Simulation summary

| Compound | Space group | Case | Functional | Remark | Result |
|---|---|---|---|---|---|
| monoclinic Ge4Ni3 | C2/m | (001) facet, 4.7 Å film | DFT-r2SCAN | - | work function φ 4.58 eV |
| chalcopyrite GeP2Zn | - | Ni_Zn center, 1 in 8 | DFT-PBEsol | doubtful | energy of substitution 0.50 eV |
| NiAl5 | - | (110) film, about 8 Å thick, with Cu for the outermost Al | MS-B86bl | - | work function φ 4.27 eV |
| orthorhombic ordered Sn0.5Ge0.5Te | Pmc21 | - | DFT-HSE06 | doubtful: it includes the strain energy of another functional's geometry | E_form -0.14 eV per atom |
| orthorhombic Ge3O4 | Pbam | (010) facet, 20.9 Å film | DFT-PBEsol | - | E_surf 0.37 J/m^2 |
| Sc3Rh2In3 | P-62m | (10-10) surface, 6.4 Å film | PBEsol+DMFT | - | largest long-lived d-shell local moment in the paramagnetic state 0.000 Bohr magnetons; max. d-shell μ_inst 1.171 Bohr magnetons; quasiparticle mass enhancement factor m*/m_b 1.020 |
| AgAlS2 | P3m1 | Hg substituting for Ag, 1 in 9 | DFT-PBEsol | - | energy of substitution 0.81 eV |
| rhombohedral Au2In2Ni3 | R-3m | (0001) facet, 20.0 Å film | DFT-HSE06 | - | work function φ 4.49 eV |
| α-C3Mg2 | - | Li_Mg center, 1 in 16 | DFT-HSE06 | - | calculated largest energy gap near the Fermi level 2.060 eV; calculated energy gap between occupied and unoccupied states 0.000 eV |
| orthorhombic CdMgTe4Zn2 | Amm2 | Hg_Zn center, 1 in 8 | PET-OMat-S (machine-learned potential) | - | energy of substitution 0.64 eV |
| monoclinic Ag4Al3 | C2/m | (001) facet, 13.0 Å film | DFT-HSE06 | - | work function φ 3.90 eV |
| tetragonal Mg5PtZn4 | P4/mmm | Pt_Zn^× center (8-fold site), 40-atom cell, from the pure elements | DFT-HSE06 | doubtful: it includes the strain energy of another functional's geometry | E_f -2.10 eV |
| rhombohedral InSrZn2 | R3m | (11-20) facet, 6.6 Å film | DFT-r2SCAN | - | calculated band-gap energy 0.00 eV |
| monoclinic CaO5V2 | P21/m | H_O center (next to 3 V), 1 in 20 | PBEsol+DMFT | - | largest long-lived d-shell local moment in the paramagnetic state 1.382 Bohr magnetons; max. d-shell μ_inst 1.879 Bohr magnetons |
| calcite-type BFeO3 | - | B_Fe^× center, 40-atom cell, from the pure elements | DFT (LDA) | doubtful: it includes the strain energy of another functional's geometry | E_f -0.01 eV |
| orthorhombic Al8Ir2Rh | Immm | (001) facet, 11.4 Å film | SOGGA | - | work function φ 4.65 eV |